DFT results

## bare TiC(100) versus methylated amorphous SiO2 (a model of SiOCH), with 2.8 Si-CH3 and 1.4 OH per nm², initial uptake of tricarbonyl(2,3-dimethylbutadiene)ruthenium with no inhibitor, precursor supplied at 10 Pa
transition-state theory on r²SCAN+rVV10 (no better than guessing on published processes) results
remark: this method missed its lab check on sticking probabilities; first steps on ideal surfaces, not a film's selectivity; one patch of a glass that a learned potential made; the limits are for a further step that takes 1 s or no time; the slab may have a lower form; this approach missed its lab check on selectivity; uptake on SiOCH may be too low; uptake on TiC(100) may be too high
lower-bound log₁₀ uptake-rate ratio, TiC(100)/SiOCH, at 250 °C: 11.9
lower-bound log₁₀ uptake-rate ratio, TiC(100)/SiOCH, at 350 °C: 8.5
log10 of the TiC(100)/SiOCH uptake rate ratio, upper limit, at 250 °C: 13.5
log10 of the TiC(100)/SiOCH uptake rate ratio, upper limit, at 350 °C: 13.5